crystal & symmetry & theory & remark & enthalpy of mixing ΔH_mix from the F4̄3m end members ZrNi₄Ga and ZrCu₄Ga [meV/atom] \\
\hline
ZrCu2Ni2Ga & Imm2 & PBEsol & doubtful: the cell and its end members may not have kept one structure & -19.04 \\
ZrCu₃NiGa & R3m, rhombohedral & LDA & doubtful: it includes the strain energy of another functional's geometry & -40.18 \\